Computed values

Within r²SCAN, ordered LaIn₀.₅Al₁.₅ (space group Fmmm) is found to have a mean Bader basin volume (La) of 25.5 Å³, a mean Bader basin volume (In) of 36.0 Å³ and a mean Bader basin volume (Al) of 24.3 Å³. Within r²SCAN, Zr₄V₃WFe₄ (space group Amm2) is found to have a mean Bader basin volume (Zr) of 15.1 Å³, a mean Bader basin volume (V) of 13.9 Å³, a mean Bader basin volume (W) of 23.1 Å³ and a mean Bader basin volume (Fe) of 16.9 Å³. PtSnSe4 (space group C2/m) was studied in r²SCAN+rVV10, where its mean Bader basin volume (Pt) equals 17.7 Å³, its mean Bader basin volume (Sn) equals 16.7 Å³ and its mean Bader basin volume (Se) equals 27.1 Å³. Ca₅AuIn₄ (space group P4/mmm) was studied in r²SCAN, where its mean Bader basin volume (Ca) equals 15.2 Å³, its mean Bader basin volume (Au) equals 36.5 Å³ and its mean Bader basin volume (In) equals 40.0 Å³. CaTi₂WO₈ (space group C2/m) was studied in r²SCAN, where its mean Bader basin volume (Ca) equals 11.2 Å³, its mean Bader basin volume (Ti) equals 7.6 Å³, its mean Bader basin volume (W) equals 8.6 Å³ and its mean Bader basin volume (O) equals 13.7 Å³. Sr₂IrPdIn₄ (space group Amm2) was studied in r²SCAN, where its mean Bader basin volume (Sr) equals 19.6 Å³, its mean Bader basin volume (Ir) equals 27.9 Å³, its mean Bader basin volume (Pd) equals 24.8 Å³ and its mean Bader basin volume (In) equals 26.0 Å³. Within r²SCAN+rVV10, Cs₂PuO₅ (space group P4/mmm) is found to have a mean Bader basin volume (Cs) of 35.0 Å³, a mean Bader basin volume (Pu) of 12.3 Å³ and a mean Bader basin volume (O) of 16.5 Å³. Within r²SCAN, Sr₃Ag₄Ge₂ (space group C2/m) is found to have a mean Bader basin volume (Sr) of 20.4 Å³, a mean Bader basin volume (Ag) of 28.5 Å³ and a mean Bader basin volume (Ge) of 30.6 Å³. CoAm₂(SO₄)₂(TeO₃)₂ (space group P1̄) was studied in r²SCAN+U, where its mean Bader basin volume (Co) equals 8.9 Å³, its mean Bader basin volume (Am) equals 17.4 Å³, its mean Bader basin volume (Te) equals 19.8 Å³, its mean Bader basin volume (S) equals 3.5 Å³ and its mean Bader basin volume (O) equals 15.2 Å³. Pt₅ZnBi (space group P4/mmm) was studied in r²SCAN, where its mean Bader basin volume (Pt) equals 18.3 Å³, its mean Bader basin volume (Zn) equals 9.7 Å³ and its mean Bader basin volume (Bi) equals 20.6 Å³. Within r²SCAN+rVV10, Cs₂LiTbCl₆ (space group Fm3̄m) is found to have a mean Bader basin volume (Cs) of 36.3 Å³, a mean Bader basin volume (Li) of 3.7 Å³, a mean Bader basin volume (Tb) of 15.2 Å³ and a mean Bader basin volume (Cl) of 31.6 Å³. K₂SrUTe₄ (space group P2/m) was studied in r²SCAN+rVV10, where its mean Bader basin volume (K) equals 22.8 Å³, its mean Bader basin volume (Sr) equals 20.3 Å³, its mean Bader basin volume (U) equals 23.4 Å³ and its mean Bader basin volume (Te) equals 52.8 Å³. Within r²SCAN, ScHfRh4Si2 (space group Amm2) is found to have a mean Bader basin volume (Sc) of 10.0 Å³, a mean Bader basin volume (Hf) of 12.6 Å³, a mean Bader basin volume (Rh) of 18.5 Å³ and a mean Bader basin volume (Si) of 11.9 Å³. C₂₄H₂₈Co₂ (space group P1̄) was studied in r²SCAN+rVV10, where its mean Bader basin volume (Co) equals 11.3 Å³, its mean Bader basin volume (C) equals 10.1 Å³ and its mean Bader basin volume (H) equals 7.0 Å³. C₈H₆BrNS (space group P2₁2₁2₁) was studied in r²SCAN+rVV10, where its mean Bader basin volume (C) equals 10.3 Å³, its mean Bader basin volume (H) equals 6.1 Å³, its mean Bader basin volume (N) equals 21.5 Å³, its mean Bader basin volume (S) equals 25.4 Å³ and its mean Bader basin volume (Br) equals 35.4 Å³. Within r²SCAN, Sc4AuAlC2 (space group P-6m2) is found to have a mean Bader basin volume (Sc) of 10.7 Å³, a mean Bader basin volume (Au) of 27.7 Å³, a mean Bader basin volume (Al) of 31.5 Å³ and a mean Bader basin volume (C) of 17.7 Å³. LaPdGaGe₂ (space group I4̄m2) was studied in r²SCAN, where its mean Bader basin volume (La) equals 22.4 Å³, its mean Bader basin volume (Pd) equals 20.4 Å³, its mean Bader basin volume (Ga) equals 16.8 Å³ and its mean Bader basin volume (Ge) equals 19.9 Å³. Sc₄HfPt₅ (space group P4/mmm) was studied in r²SCAN, where its mean Bader basin volume (Sc) equals 10.2 Å³, its mean Bader basin volume (Hf) equals 12.4 Å³ and its mean Bader basin volume (Pt) equals 25.2 Å³. Within r²SCAN, LaYAl₂ (space group Imm2) is found to have a mean Bader basin volume (La) of 26.0 Å³, a mean Bader basin volume (Y) of 19.5 Å³ and a mean Bader basin volume (Al) of 28.6 Å³. NbMo₂Cr (space group F4̄3m) was studied in r²SCAN, where its mean Bader basin volume (Nb) equals 14.6 Å³, its mean Bader basin volume (Mo) equals 16.9 Å³ and its mean Bader basin volume (Cr) equals 12.7 Å³. Within r²SCAN, RaAl4 (space group I4/mmm) is found to have a mean Bader basin volume (Ra) of 30.0 Å³ and a mean Bader basin volume (Al) of 23.4 Å³. Within r²SCAN+rVV10, W₂MoTe₄S₂ (space group P3m1) is found to have a mean Bader basin volume (W) of 15.1 Å³, a mean Bader basin volume (Mo) of 15.5 Å³, a mean Bader basin volume (Te) of 29.2 Å³ and a mean Bader basin volume (S) of 24.6 Å³. Within r²SCAN+rVV10, Ba2GeSb4S10 (space group P42/mbc) is found to have a mean Bader basin volume (Ba) of 26.4 Å³, a mean Bader basin volume (Ge) of 12.1 Å³, a mean Bader basin volume (Sb) of 22.4 Å³ and a mean Bader basin volume (S) of 28.6 Å³. Rb2FeCrSe4 (space group Fddd) was studied in r²SCAN+rVV10, where its mean Bader basin volume (Rb) equals 28.7 Å³, its mean Bader basin volume (Fe) equals 13.3 Å³, its mean Bader basin volume (Cr) equals 11.9 Å³ and its mean Bader basin volume (Se) equals 37.9 Å³. Within r²SCAN, InAsO3 (space group R3m) is found to have a mean Bader basin volume (In) of 12.8 Å³, a mean Bader basin volume (As) of 18.0 Å³ and a mean Bader basin volume (O) of 15.4 Å³. Within r²SCAN, ordered Hf₀.₂₅Zr₀.₇₅Mn₂ (space group R3m) is found to have a mean Bader basin volume (Hf) of 16.5 Å³, a mean Bader basin volume (Zr) of 16.0 Å³ and a mean Bader basin volume (Mn) of 16.5 Å³. Within r²SCAN+rVV10, TlInGe₂Br₈ (space group P1̄) is found to have a mean Bader basin volume (Tl) of 32.4 Å³, a mean Bader basin volume (In) of 15.5 Å³, a mean Bader basin volume (Ge) of 22.4 Å³ and a mean Bader basin volume (Br) of 35.8 Å³. Within r²SCAN+rVV10, Cu₂ZnSnTe₃Se (space group Cm) is found to have a mean Bader basin volume (Cu) of 16.5 Å³, a mean Bader basin volume (Zn) of 16.6 Å³, a mean Bader basin volume (Sn) of 25.1 Å³, a mean Bader basin volume (Te) of 36.6 Å³ and a mean Bader basin volume (Se) of 29.9 Å³. TaMnSi (space group Amm2) was studied in r²SCAN, where its mean Bader basin volume (Ta) equals 14.4 Å³, its mean Bader basin volume (Mn) equals 11.7 Å³ and its mean Bader basin volume (Si) equals 15.9 Å³. BaNi₄O₈ (space group R3̄m) was studied in r²SCAN+U, where its mean Bader basin volume (Ba) equals 27.7 Å³, its mean Bader basin volume (Ni) equals 7.2 Å³ and its mean Bader basin volume (O) equals 13.1 Å³. SrRhCu₂Ga₄ (space group R3̄m) was studied in r²SCAN, where its mean Bader basin volume (Sr) equals 20.6 Å³, its mean Bader basin volume (Rh) equals 17.1 Å³, its mean Bader basin volume (Cu) equals 15.3 Å³ and its mean Bader basin volume (Ga) equals 18.4 Å³. NbO₂ (space group C2) was studied in r²SCAN, where its mean Bader basin volume (Nb) equals 11.0 Å³ and its mean Bader basin volume (O) equals 13.8 Å³.